Simulation summary

formula; space group; system; method; remark; result
Al2NbVO8; Pmma; -1.2% biaxial strain in the (001) plane; PET-MAD-S 1.6 (machine-learned potential); -; "strain energy 1.352 meV per atom; average in-plane normal stress (+ tensile, − compressive) -1.565 GPa"
rutile lead(IV) oxide; -; under biaxial strain of +1% in the (110) plane, other dimensions fixed; DFT (LDA); -; "strain energy 3.066 meV per atom; average in-plane normal stress (+ tensile, − compressive) 3.939 GPa"
half-Heusler TiPtGe; F-43m; +1.2% shear strain between [001] and [110]; MACE-MPA-0+D3(BJ) (machine-learned potential); -; "strain energy 0.519 meV per atom; τ 0.799 GPa"
GeSb₆S₁₀; R-3m; biaxially strained by +3% in the (0001) plane; rev-vdW-DF2; -; "strain energy 13.31 meV per atom; average in-plane normal stress (+ tensile, − compressive) 2.942 GPa"
Ni₅Ag₃; Fmmm; uniaxially strained by -3.6% along [100]; PET-OMat-S (machine-learned potential); -; "strain energy 9.704 meV per atom; uniaxial stress σ (positive in tension) -7.079 GPa"
MgZnCo₄S₈; F-43m; under biaxial strain of -3% in the (111) plane, other dimensions fixed; CHGNet 0.3.0 (machine-learned potential); -; "strain energy 19.73 meV per atom; average in-plane normal stress (+ tensile, − compressive) -6.705 GPa"
RuGaCl6; R-3; +1.5% biaxial strain in the (0001) plane; CHGNet 0.3.0 (machine-learned potential); -; "strain energy 0.553 meV per atom; average in-plane normal stress (+ tensile, − compressive) 0.274 GPa"
half-Heusler ErNiSb; -; biaxially strained by +1% in the (110) plane; MACE-MPA-0 (machine-learned potential); -; "strain energy 2.537 meV per atom; average in-plane normal stress (+ tensile, − compressive) 1.892 GPa"
Ti₄RuFe₃; I4/mmm; biaxially strained by -1.5% in the (001) plane; SevenNet-l3i5 (machine-learned potential); -; "strain energy 6.038 meV per atom; average in-plane normal stress (+ tensile, − compressive) -4.919 GPa"
gallium vanadate; Cmcm; under uniaxial strain of +1.5% in the [100] direction, other dimensions fixed; DFT-PBEsol; -; "strain energy 1.823 meV per atom; uniaxial stress σ (positive in tension) 3.821 GPa"
CrAl₃; I4/mmm; uniaxially strained by +2% along [001]; DFT (LDA); not the ground state; "strain energy 2.803 meV per atom; uniaxial stress σ (positive in tension) 3.480 GPa"
Pb₂RuTaO₆; P4/mmm; biaxially strained by -1% in the (110) plane; PET-OMat-S (machine-learned potential); -; "strain energy 2.240 meV per atom; average in-plane normal stress (+ tensile, − compressive) -2.710 GPa"
Rh5Ge; C2/m; -1.5% biaxial strain in the (001) plane; MACE-MPA-0 (machine-learned potential); -; "strain energy 9.768 meV per atom; average in-plane normal stress (+ tensile, − compressive) -7.754 GPa"
Ba₂SrI₆; P-62m; uniaxially strained by +0.8% along [11-20]; DFT-PBEsol; -; "strain energy 0.196 meV per atom; uniaxial stress σ (positive in tension) 0.212 GPa"
chalcopyrite cadmium germanium phosphide; I-42d; biaxially strained by +1.6% in the (110) plane; PET-OMAD-S (machine-learned potential); -; "strain energy 4.712 meV per atom; average in-plane normal stress (+ tensile, − compressive) 2.094 GPa"
wurtzite-stannite Cu₂CdSiS₄; -; biaxially strained by -0.75% in the (010) plane; DFT-r2SCAN; -; "strain energy 1.071 meV per atom; average in-plane normal stress (+ tensile, − compressive) -1.071 GPa"